DFT results

We ran r²SCAN on N-site Ge (site 2 of 2) in CoSb2-type IrN2 (1 out of 32) and found that its calculated E_LUMO − E_HOMO is 0.000 eV. We ran HISS on the (010) facet of CoNbB2 [Pnma] (4.7-Å-thick slab) and found that its calculated Eg is 0.00 eV.